DFT results

compound; space group; case; functional; mean outward relaxation of the nearest neighbours around the defect [Å]; max. displacement of host atoms [Å]
trigonal Sn2Ge5Si5; P3m1, trigonal; neutral V_Ge (site 1 of 5), 36-atom simulation cell; PBE; -0.252; 0.366
rhombohedral Nb2Ta2C3; R3m, rhombohedral; neutral V_C (site 3 of 3), 28-atom simulation cell; PBE; 0.029; 0.101
CoSbS; P213; neutral Sb vacancy, 24-atom cell; PBEsol; 0.132; 0.158
beta-Ge3N4; -; neutral V_Ge, 28-atom simulation cell; PBE; 0.025; 0.354